Computed values

## TaGaO$_4$ (space group C2/m, no. 12)
r2SCAN shifted to the HSE06 gap results
E$_{onset}$ (direct absorption, α = 1/μm): 6.25 eV
calculated E$_{onset}$ − E$_g$: 0.42 eV
E$_{onset}$ (direct absorption, α = 10/μm): 6.36 eV
coefficient of direct absorption for 589 nm light: 0.00 per μm
photovoltaic efficiency limit of a 0.5 μm film from direct optical transitions: 0.0 %

## C$_8$H$_{16}$N$_2$O$_2$ (space group P2$_1$/c, no. 14)
r2SCAN+rVV10 shifted to the HSE06 gap results
E$_{onset}$ (direct absorption, α = 1/μm): 5.53 eV
calculated E$_{onset}$ − E$_g$: 0.00 eV
E$_{onset}$ (direct absorption, α = 10/μm): 5.53 eV
coefficient of direct absorption for 589 nm light: 0.00 per μm
photovoltaic efficiency limit of a 0.5 μm film from direct optical transitions: 0.0 %